Computed values

With DFT (r2SCAN), we obtain for MgAlCrS4 (magnesium aluminum chromium sulfide) (Imma) a quadrupole coupling size (Al) of 1.12 MHz, a highest NQR line (Al) of 0.336 MHz, a field gradient Vzz (Cr) of -0.76 ×10²¹ V/m², a field gradient's asymmetry (Cr) of 0.40, a quadrupole coupling size (Cr) of 2.77 MHz and a highest NQR line (Cr) of 1.42 MHz.

With r²SCAN+rVV10, we obtain for C24H28B2N4Ni (P-1) a quadrupole coupling size (B) of 0.482 MHz and a highest NQR line (B) of 0.277 MHz.

With r²SCAN+rVV10, we obtain for LiCa2BiSe4 (lithium calcium bismuth selenide) (P2/m) a quadrupole coupling size (Bi) of 187 MHz and a highest NQR line (Bi) of 31.1 MHz.

With DFT (r2SCAN), we obtain for Ra(OH)Br (Pnma) a quadrupole coupling size (Br) of 19.6 MHz and a highest NQR line (Br) of 11.2 MHz.

With DFT (r2SCAN), we obtain for intermetallic ScCuGa2 (Cmcm) a quadrupole coupling size (Cu) of 8.57 MHz and a highest NQR line (Cu) of 4.72 MHz.

With DFT (r2SCAN), we obtain for K2Cu2NpS4 (potassium copper neptunium sulfide) (C2/m) a quadrupole coupling size (Cu) of 7.55 MHz and a highest NQR line (Cu) of 4.10 MHz.

Calculations on K2CuPt2O6 (C2/m) with r²SCAN+U yield a quadrupole coupling size (Cu) of 124 MHz and a highest NQR line (Cu) of 62.5 MHz.

With DFT (r2SCAN), we obtain for Y2Fe2Ir3B4 (yttrium iron iridium boride) (Fmmm) a quadrupole coupling size (B) of 1.03 MHz and a highest NQR line (B) of 0.561 MHz.

Calculations on Hf4AlGeN2 (P-6m2) with DFT (r2SCAN) yield a quadrupole coupling size (Ge) of 79.0 MHz, a highest NQR line (Ge) of 13.2 MHz, a field gradient Vzz (N) of -0.15 ×10²¹ V/m², a field gradient's asymmetry (N) of 0.00, a quadrupole coupling size (N) of 0.075 MHz and a highest NQR line (N) of 0.056 MHz.

Calculations on Sc8MgHf2 (C2/m) with DFT (r2SCAN) yield a quadrupole coupling size (Hf) of 530 MHz and a highest NQR line (Hf) of 105 MHz.

Calculations on RbBi2F8 (rubidium bismuth fluoride) (C2/m) with DFT (r2SCAN) yield a quadrupole coupling size (Bi) of 84.2 MHz and a highest NQR line (Bi) of 13.7 MHz.

With r²SCAN+U, we obtain for Li6CoBr6Cl2 (R-3m) a quadrupole coupling size (Br) of 51.0 MHz, a highest NQR line (Br) of 25.6 MHz, a field gradient Vzz (Cl) of -0.038 ×10²¹ V/m², a field gradient's asymmetry (Cl) of 0.03, a quadrupole coupling size (Cl) of 0.075 MHz and a highest NQR line (Cl) of 0.038 MHz.

With DFT (r2SCAN), we obtain for Sc2NTe (R-3m) a quadrupole coupling size (N) of 0.151 MHz, a highest NQR line (N) of 0.113 MHz, a field gradient Vzz (Te) of 12.3 ×10²¹ V/m² and a field gradient's asymmetry (Te) of 0.00.

Calculations on TiCuSiAs (P4/nmm) with DFT (r2SCAN) yield a quadrupole coupling size (Cu) of 13.0 MHz, a highest NQR line (Cu) of 6.52 MHz, a field gradient Vzz (Si) of -3.70 ×10²¹ V/m², a field gradient's asymmetry (Si) of 0.00, a field gradient Vzz (As) of 11.8 ×10²¹ V/m² and a field gradient's asymmetry (As) of 0.00.

Calculations on KCuPu2Te4 (potassium copper plutonium telluride) (Cmcm) with r²SCAN+rVV10 yield a quadrupole coupling size (Cu) of 9.68 MHz and a highest NQR line (Cu) of 5.48 MHz.

Calculations on AlSAt (Pca2_1) with r²SCAN+rVV10 yield a quadrupole coupling size (S) of 14.3 MHz, a highest NQR line (S) of 7.18 MHz, a field gradient Vzz (At) of 123 ×10²¹ V/m² and a field gradient's asymmetry (At) of 0.01.